Compound; Space group; System; Theory; DOS within ~0.4 eV of EF [states/eV per atom]
hexagonal Al₃Ni₂Sc; #194; Zn substitutional on Ni, 1 in 16; DFT (LDA); 0.439
orthorhombic ZnPd₃Sr₂Si₄; #21; Pb substitutional on Si (site 3 of 3), 1 in 12; DFT-r2SCAN; 0.376